ZnRh3La2 [R-3m] was studied in PET-MAD-S 1.6 (machine-learned potential) (remark: without LO-TO splitting), where its highest zone-center phonon equals 255 cm-1.